First-principles data

Compound, Case, Theory, Remark, n-type Schottky barrier with polarisation pointing away from the interface [eV], EC − EF at the interface that the polarisation points towards [eV], p-type SBH (polarization away from the interface) [eV], Hole Schottky barrier height with polarization pointing toward the interface [eV]
tetragonal P4mm PbTiO3(001) ferroelectric capacitor with Pt(001) electrodes under short-circuit boundary conditions, "tFE = 17 cation layers, PbO-terminated, film strain εxx = εyy = -3%, FCC Pt strained to the FE lattice, sharp interfaces, single domain", HSE06 band edges on the r2SCAN+rVV10 line-up, this method missed its lab check, 2.22, 1.43, 0.78, 1.58
shorted thin-film capacitor of wurtzite-structured Zn0.67Mg0.33O(0001) with N-terminated TaN(111) as top and bottom electrodes, "monodomain ordered-alloy ferroelectric (zigzag minority-cation chains) 8 cation layers thick, B1 TaN constrained to its in-plane lattice, abrupt interfaces", r2SCAN+rVV10, "the same calculation in HSE06 missed its lab check; an electrode reconstructed; sensitive to the k-mesh; carriers spilled into the film in r2SCAN+rVV10, so barriers and fields reflect a pinned band edge, not the interface", -0.62, -0.04, 2.77, 2.18
slab of hexagonal wurtzite AlN(0001) in contact on both sides with the (0001) surface of short-circuited ruthenium electrodes, "8 cation planes thick, hcp Ru strained to fit the film, abrupt single-domain model", self-consistent HSE06 on r2SCAN+rVV10 geometries, the same calculation in HSE06 missed its lab check; sensitive to the k-mesh; a hybrid is unreliable in the metal, 3.42, 3.46, 2.26, 2.22
tetragonal P4mm BaTiO3(001) ferroelectric capacitor with Cr(001) electrodes under short-circuit boundary conditions, "17 cation layers, TiO2-terminated, bcc Cr strained to match the film, abrupt interfaces, single domain", spin-polarized r2SCAN+rVV10 on geometries relaxed without spin, "the same calculation in HSE06 missed its lab check; sensitive to spin; carriers spilled into the film in r2SCAN+rVV10, so barriers and fields reflect a pinned band edge, not the interface", 0.23, 0.05, 1.98, 2.16
a shorted capacitor of wurtzite GaN (0001) between Si-ended NiSi2(111) electrodes, "8 cation planes thick, fluorite-type NiSi2 strained to fit the film, abrupt single-domain model", r2SCAN+rVV10, "the same calculation in HSE06 missed its lab check; carriers spilled into the film in r2SCAN+rVV10, so barriers and fields reflect a pinned band edge, not the interface; in GaN, electron barriers came out too high and hole barriers too low", -0.20, 0.95, 2.51, 1.35
a shorted capacitor of wurtzite AlN (0001) between Ti-ended TiN(111) electrodes, "8 cation planes thick, rock-salt TiN strained to fit the film, abrupt single-domain model", LDA on r2SCAN+rVV10 geometries, the same calculation in HSE06 missed its lab check; sensitive to spin, 1.94, 2.19, 2.40, 2.14
shorted thin-film capacitor of wurtzite-structured Al0.67Sc0.33N(0001) with Ru-terminated RuAl(001) as top and bottom electrodes, "abrupt-interface single-domain slab with 8 cation planes, minority cations forming ordered zigzag chains, film lattice imposed in plane on CsCl-type RuAl", PBEsol with a finer k-mesh on r2SCAN+rVV10 geometries, the same calculation in HSE06 missed its lab check; the electrode is strained by up to 5.5%, 1.14, 0.58, 1.53, 2.09
orthorhombic (Pca2_1) Hf0.5Zr0.5O2(111) ferroelectric capacitor with Ru(0001) electrodes at zero bias, "ordered alloy, 6 cation layers thick, Ru (hcp) strained to the film's in-plane lattice, single-domain state, abrupt interfaces, polarization zero at cubic fluorite", TASK on r2SCAN+rVV10 geometries, the same calculation in HSE06 missed its lab check, 2.18, 2.40, 3.13, 2.91